DFT results

When the reaction Cl* → Cl(g) (desorption of a radical) at a surface Si atom at a step's edge on otherwise H-covered 4H-SiC(000-1) with bilayer steps (a neighbouring Si bears H, 2.62 nm² cell) is calculated with HSE06-D3(BJ)//r2SCAN+rVV10 (remark: not checked against measurements), the desorption energy is 4.95 eV.

We ran CCSD(T)//ωB97X-D3(BJ) on the gas-phase dissociation AlCl2(NHMe) → AlCl(NHMe) + Cl (remark: not checked against measurements) and found that its bond dissociation energy at 0 K is 5.10 eV.

We ran PBE0-D3(BJ)/SMD//B3LYP-D4 on the aqueous cleavage of the Si-N bond of Si(NH2)2F-NHSiH3 (a cluster model of silicon nitride) by HF with H3O⁺ (3 further explicit waters, etchant at 1 mol/L, its parts already together, associative path) (remark: this method missed its lab check; the change with temperature is unreliable; probably overstates the barrier, as another protonated group would leave first; ωB97M-V's Si-N barriers are far below those from measured etch rates) and found that its log10 of the Eyring rate per bond in s⁻¹ (80 °C, 1 mol/L of preassociated etchant) is 8.6.

When polar o-Hf0.5Zr0.5O2 with 3.12% of the cations replaced by Ca and 1.56% of the O sites left vacant as compensation (coherently strained (111) film, -2% biaxial, disorder represented by one Zr16Hf15CaO63 quasirandom cell, single ferroelectric domain, 1-axis long, 3-axis parallel to the fluorite-referenced polarization) is calculated with r2SCAN+rVV10 (remark: not checked against measurements), the piezoelectric constant d33,f of a clamped film (along its normal) is -3.80 pm/V.

We ran r2SCAN+rVV10//rev-vdW-DF2 on SiCl2F2(a) → SiCl2F(a) + F(a) on the Si-terminated (10-12) face of NbSi2 (remark: not checked against measurements) and found that its reaction energy (each species adsorbed separately) is -0.39 eV.

We ran r2SCAN-D4//ωB97X-D3(BJ) on the gas-phase dissociative ionization e⁻ + VCl3(NMe2) → VCl2(NMe2)⁺ + Cl + 2 e⁻ (remark: not checked against measurements) and found that its thermochemical threshold energy at 0 K is 11.36 eV.

We ran PBE0-D3(BJ)//ωB97X-D3(BJ) on gaseous CH2CN (name: cyanomethyl radical) (remark: not checked against measurements) and found that its vertical ionization energy is 10.40 eV, its vertical electron affinity is 1.42 eV and its anion vertical detachment energy is 1.54 eV.

We ran ωB97X-D3(BJ) on gaseous MoHF2⁺ (triplet, cation of: difluorohydridomolybdenum) and found that its Hirshfeld charge on the Mo atom is 1.21 e, its Hirshfeld charge on the H atom is -0.01 e, its Hirshfeld charge on each F atom is -0.10 e, its Hirshfeld spin population on the Mo atom is 1.94, its Hirshfeld spin population on the H atom is 0.03 and its Hirshfeld spin population on each F atom is 0.01.

When the reaction RhO(cod)* → Rh(cod)* + O* on Rh(211) (cod: 1,5-cyclooctadiene) is calculated with RPBE//rev-vdW-DF2, the activation barrier from the adsorbed reactant is 0.20 eV.

We ran HSE on Mg incorporated on the Si sublattice in 4H-SiC in P6_3mc, hexagonal (global-minimum configuration found for each charge state) (remark: not checked against measurements) and found that its lowest principal value of the elastic dipole (positive if it expands the crystal) (charge 0) is 8.9 eV, its middle principal value of the elastic dipole (positive if it expands the crystal) (charge 0) is 8.9 eV and its highest principal value of the elastic dipole (positive if it expands the crystal) (charge 0) is 14.9 eV.

When oxygen vacancy in TiN(001)/a-Al2O3/TiN(001) stack with 5.2 extra O atoms per nm² (interface 2, a-Al2O3 side, 5.9 Å from the electrode's surface plane, site bonded to 3 Al, 8.6×10¹³ /cm²) is calculated with HSE (remark: one site in one model), the charge state at the electrode's Fermi level is 2 e, the number of Bader electrons that the electrode gains from the defect is 0.80 and the shortest distance across the vacancy, Al-Al is 4.30 Å.

We ran GGA-PBEsol on the band of the Hf-Cl stretch of Cl bonded to Hf (mixed with the motion of the slab's own bonds; the higher in wavenumber of 2 such; one mode per cell) at the reacting site after the step N-H* + HfCl4 → N-HfCl3* + HCl on fully passivated Si(100)-2×1 with one NH2 on each dimer atom along one side of the row and one H on each along the other (slab model with a cell area of 1.2 nm²) (remark: the product may have lower forms; less sure, as it couples to atoms that were held) and found that its harmonic wavenumber is 376 cm-1.